DFT results

Task: estimate the r²SCAN+rVV10 result for neutral S on the Mo site in W3MoS2Te6 (Pmm2) (relative to the pure elements, supercell of 48 atoms).
Answer: formation enthalpy 4.20 eV

Task: estimate the HSE06 result for a neutral vacancy on the Pt sublattice in ScTi2PtN (I4/mcm) (relative to the pure elements, supercell of 30 atoms) (remark: doubtful: it includes the strain energy of another functional's geometry).
Answer: formation enthalpy 4.76 eV

Q: What does r²SCAN-L give for a neutral vacancy on the C sublattice (site 3 of 3) in HfTi3Mo4C8 (P2/m) (relative to the pure elements, supercell of 32 atoms) (remark: doubtful: it includes the strain energy of another functional's geometry)?
A: The formation enthalpy is 0.01 eV.

Q: What does r²SCAN give for a neutral Zr vacancy in Sc2PbZrO6 (R3) (70-atom cell, from the pure elements)?
A: The formation enthalpy is 12.47 eV.

Task: estimate the PET-OMAD-S (machine-learned potential) result for neutral Pt on the Ga site (5-fold site) in Y2PtCu4Ga3 (P-4m2) (relative to the pure elements, supercell of 30 atoms).
Answer: formation enthalpy -0.03 eV

Task: estimate the r²SCAN result for neutral Al on the P site in InAlPAs (P-4m2) (relative to the pure elements, supercell of 32 atoms) (remark: doubtful).
Answer: formation enthalpy 3.42 eV

Task: estimate the PBEsol result for a neutral interstitial N atom in TiTaAl4 (Cmcm) (relative to the pure elements, supercell of 36 atoms).
Answer: formation enthalpy -0.92 eV

Task: estimate the PBEsol result for a neutral Ga interstitial in Ca2ZnGa4Al3 (P-4m2) (relative to the pure elements, supercell of 30 atoms).
Answer: formation enthalpy 2.02 eV

Task: estimate the PBEsol result for neutral As on the Al site (site 1 of 2) in Ga2Al2As3Sb (P3m1) (relative to the pure elements, supercell of 32 atoms).
Answer: formation enthalpy 1.93 eV

Q: What does PBEsol give for a neutral O interstitial in BaAg2F8 (I422) (33-atom cell, from the pure elements)?
A: The formation enthalpy is 1.53 eV.

Task: estimate the r²SCAN result for a neutral Pt vacancy (site 2 of 4) in Ti2Pt9In (P4/mmm) (24-atom cell, from the pure elements).
Answer: formation enthalpy 2.01 eV

Q: What does SevenNet-0+D3(BJ) (machine-learned potential) give for a neutral F vacancy in Au4FBr3 (Cmm2) (32-atom cell, from the pure elements)?
A: The formation enthalpy is 2.30 eV.